| Formula | Method | Remark | log10 k_fwd (s⁻¹) at 200 °C | log10 k_fwd (s⁻¹) at 300 °C | log10 k_fwd (s⁻¹) at 400 °C |
|---|---|---|---|---|---|
| the reaction Ti(HF)(NH)F2* → Ti(NH)F2* + HF* on N/Ti-terminated TiN(100) | harmonic transition-state theory on rev-vdW-DF2 | this method missed its lab check on barriers; freeing the products takes more than this barrier; no saddle, as the path falls straight to the products; a reactant or product has no intact minimum | 11.7 | 12.0 | 12.1 |